Calculated properties

compound & symmetry & functional & remark & mixing enthalpy with respect to Cmmm Rb$_2$Ca$_2$Cl$_5$Br and Cmmm Rb$_2$Sn$_2$Cl$_5$Br [meV per atom] \\
\hline
Rb$_2$CaSnCl$_5$Br & Amm2 & LDA (VWN) & doubtful: it includes the strain energy of another functional's geometry & 14.04 \\